{"compound": "GaAl2As3", "space_group": "P3m1", "method": "PBEsol", "frequency of the lowest Γ-point optical mode (negative values denote imaginary frequencies) [cm⁻¹]": 57.64}
{"compound": "rhombohedral V7Fe6", "space_group": "R-3m", "method": "PET-OMat-S (machine-learned potential)", "frequency of the lowest Γ-point optical mode (negative values denote imaginary frequencies) [cm⁻¹]": 102.3}
{"compound": "ScPdSn", "space_group": "F-43m", "method": "LDA", "frequency of the lowest Γ-point optical mode (negative values denote imaginary frequencies) [cm⁻¹]": 159.7}
{"compound": "cubic yttrium hexaboride", "space_group": "Pm-3m", "method": "CHGNet 0.3.0 (machine-learned potential)", "frequency of the lowest Γ-point optical mode (negative values denote imaginary frequencies) [cm⁻¹]": -146.4}